{"compound": "ZnCu2Y", "space_group": "Pnma", "system": "(100) facet, film thickness 10.2 Å", "method": "LDA", "remark": "doubtful: it includes the strain energy of another functional's geometry", "surface energy [J m-2]": 1.9}
{"compound": "HgI2", "system": "Cd dopant on a Hg site (Cd_Hg) in a sheet, on 1 of 8 sublattice sites", "method": "HSE", "conduction band minimum below the vacuum level [eV]": 4.1}
{"compound": "ZrMnGe", "system": "(001) film, about 14 Å thick (on the ordered crystal's own axes), with Ti for the outermost Zr", "method": "SOGGA", "calculated band gap [eV]": 0.0}
{"compound": "ZrPd2Au", "space_group": "I4/mmm", "method": "r²SCAN", "unit-cell edge length a [angstrom]": 4.062, "lattice parameter c [angstrom]": 8.104, "theoretical density [g cm⁻³]": 12.44, "mean nearest-neighbour distance [angstrom]": 2.869, "closest atom–atom distance [angstrom]": 2.869}
{"compound": "TiMnO4", "space_group": "P21/c", "method": "OFR2", "largest local spin magnetic moment μ_spin [μB]": 2.589}
{"compound": "VW3S5Se3", "space_group": "Pm", "system": "neutral vacant Se site (Va_Se) (site 1 of 3), periodic cell with 24 atoms", "method": "r2SCAN+rVV10", "mean outward displacement of first-shell atoms from the defect site [angstrom]": -0.061, "largest displacement of a host atom [angstrom]": 0.092}
{"compound": "HfSb2", "space_group": "I4/mcm", "system": "Ta substituting for Hf, 1 in 8", "method": "PET-MAD-S 1.6 (machine-learned potential)", "substitution energy E_sub [eV]": 1.2}
{"compound": "Na2Te3Mo3O16", "space_group": "C2", "system": "neutral Na self-interstitial (Na_i), periodic cell with 24 atoms", "method": "PBEsol+DMFT", "largest persistent d-electron local moment in the paramagnet [μB]": 0.794, "largest unscreened (instantaneous) d-shell local moment [μB]": 1.643}
{"compound": "Al2NiPt3", "space_group": "C2/m", "system": "Ag dopant on a Pt site (Ag_Pt) (next to 6 Al, 2 Ni and 4 Pt), on 1 of 18 sublattice sites", "method": "optB88-vdW", "density of electronic states g(E) within roughly 0.4 eV on either side of the Fermi level [states/eV per atom]": 0.391}
{"compound": "ordered SnS1.5Se0.5", "space_group": "P3m1", "system": "Bi dopant on a Se site (Bi_Se) (site 2 of 2), 16.7% Bi substitution", "method": "LDA", "calculated energy separation between the highest filled and lowest empty states [eV]": 0.000}
{"compound": "PtTi2ScN", "space_group": "I4/mcm", "method": "r²SCAN", "density of electronic states g(E) within roughly 0.2 eV on either side of the Fermi level [states/eV per atom]": 0.365}
{"compound": "Cu2LaGeSi", "space_group": "I4mm", "system": "neutral Cu on the Si site (Cu_Si), 25-site supercell, all Δμ = 0 relative to the elemental phases", "method": "GGA-PBEsol", "defect formation enthalpy ΔHf [eV]": 1.5}
{"compound": "Nb3S4", "space_group": "P63/m", "system": "Te dopant on a S site (Te_S) (6-fold site), on 1 of 16 sublattice sites", "method": "HSE", "substitution energy E_sub [eV]": 2.4}
{"compound": "Al2CuTa", "space_group": "P4/mmm", "system": "neutral Cu on the Al site (Cu_Al), periodic cell with 32 atoms", "method": "TASK", "density of electronic states g(E) within roughly 0.4 eV on either side of the Fermi level [states/eV per atom]": 0.277}
{"compound": "Al3N2As", "space_group": "Cmc21", "method": "HSE", "electron effective mass [m_e]": 0.34}
{"compound": "Zn4SSe2Te", "space_group": "Amm2", "method": "r²SCAN", "Debye temperature derived from elastic moduli [K]": 280.9}
{"compound": "PtHfSc", "space_group": "Pnma", "system": "Fe dopant on a Pt site (Fe_Pt), on 1 of 8 sublattice sites", "method": "r2SCAN+rVV10", "substitution energy E_sub [eV]": 3.2}
{"compound": "Fe3W2Si", "space_group": "P63/mmc", "system": "Hf dopant on a W site (Hf_W), 25% Hf substitution", "method": "HSE", "density of electronic states g(E) within roughly 0.4 eV on either side of the Fermi level [states/eV per atom]": 0.397, "spin polarisation of the electronic states near the Fermi level [%]": 39.99, "total spin magnetic moment of the cell [μB]": 14.33, "largest local spin magnetic moment μ_spin [μB]": 2.710}
{"compound": "CoRuTaTi", "space_group": "Pmmm", "system": "W dopant on a Ta site (W_Ta), on 1 of 8 sublattice sites", "method": "r2SCAN+rVV10", "substitution energy E_sub [eV]": 1.1}
{"compound": "Sr2Cs2PAs", "space_group": "P4mm", "system": "neutral vacant Cs site (Va_Cs) (next to 1 P), periodic cell with 24 atoms", "method": "LDA", "remark": "doubtful: the moment doesn't fit the electron count, so bands are partly filled on this k-mesh", "total spin magnetic moment of the cell [μB]": 0.627, "largest local spin magnetic moment μ_spin [μB]": 0.036}
{"compound": "In3Sr7O2", "space_group": "P2/m", "method": "HSE", "density of electronic states g(E) within roughly 0.4 eV on either side of the Fermi level [states/eV per atom]": 0.340}
{"compound": "Ga2Ba3", "space_group": "C2/c", "system": "(110) facet, film thickness 6.1 Å", "method": "HSE", "remark": "doubtful: it includes the strain energy of another functional's geometry", "surface energy [J m-2]": 0.3}
{"compound": "Ca2Al2O5", "space_group": "Ima2", "system": "Ge substituting for Al (4-fold site), 1 in 8", "method": "N12", "total spin magnetic moment of the cell [μB]": 1, "largest local spin magnetic moment μ_spin [μB]": 0.228}
{"compound": "Bi2AgPt", "space_group": "P-3m1", "system": "(10-10) facet, film thickness 7.7 Å", "method": "HSE12", "density of electronic states g(E) within roughly 0.2 eV on either side of the Fermi level [states/eV per atom]": 0.275}
{"compound": "PtHfSi", "space_group": "Pnma", "system": "Sn dopant on a Si site (Sn_Si), on 1 of 8 sublattice sites", "method": "HSE", "remark": "doubtful: it includes the strain energy of another functional's geometry", "substitution energy E_sub [eV]": 1.8}
{"compound": "vacancy-ordered double perovskite ZrRb2Cl6", "system": "(111) facet, film thickness 17.5 Å", "method": "HSE", "calculated band gap [eV]": 5.0}
{"compound": "AgCuPt8", "space_group": "P4/m", "method": "HSE", "cell volume per atom [Å3/atom]": 15}
{"compound": "CdPb2Se3", "space_group": "P-3m1", "system": "(10-10) facet, film thickness 14.6 Å", "method": "vdW-DF-C09", "remark": "doubtful: it includes the strain energy of another functional's geometry", "surface energy [J m-2]": 0.7}
{"compound": "SnCu2Zr", "space_group": "P63/mmc", "system": "neutral H interstitial (H_i), 32-site supercell, all Δμ = 0 relative to the elemental phases", "method": "r²SCAN", "defect formation enthalpy ΔHf [eV]": 0.8}
{"compound": "Ac3O4I", "space_group": "P4/mmm", "system": "neutral Xe interstitial (Xe_i), periodic cell with 32 atoms", "method": "HSE", "calculated width of the largest electronic gap close to EF [eV]": 3.709, "calculated energy separation between the highest filled and lowest empty states [eV]": 3.709}
{"compound": "Al6GaP3As4", "space_group": "P-1", "system": "neutral Ga on the Al site (Ga_Al) (next to 1 As and 5 P), periodic cell with 28 atoms", "method": "r²SCAN", "density of electronic states g(E) within roughly 0.4 eV on either side of the Fermi level [states/eV per atom]": 0.342}
{"compound": "VTiO4", "space_group": "I41md", "system": "(110) facet, film thickness 11.4 Å", "method": "HSE", "net spin moment [μB/atom]": 0.2}